Simulation summary

Q: What does DFT (r2SCAN) give for zinc- and tin-codoped wurtzite AlN, with 12.5% and 12.5% of cation sites occupied, respectively (fully relaxed, single Al36Zn6Sn6N48 SQS, single domain) (remark: not checked against measurements)?
A: The piezoelectric constant e33 is 1.39 C/m², the piezoelectric constant e31 is -0.60 C/m², the piezoelectric constant e15 is -0.34 C/m² and the piezoelectric constant e31,f of a clamped film is -1.01 C/m².

Q: What does DFT-LDA give for polar orthorhombic (Pca21) Hf0.5Zr0.5O2 with Gd on 6.25% of the cation sites and compensating vacancies on 1.56% of the O sites (one Hf15Zr15Gd2O63 quasi-random supercell as a single-domain (111) film, equibiaxial strain of +3%, Voigt axes set with 1 on the long axis and 3 on the polarization vector counted from the fluorite structure) (remark: not checked against measurements)?
A: The piezoelectric constant e33 is -1.83 C/m², the piezoelectric constant e31 is -2.35 C/m², the piezoelectric constant e32 is -2.28 C/m², the piezoelectric constant e15 is -0.31 C/m² and the piezoelectric constant e24 is 0.85 C/m².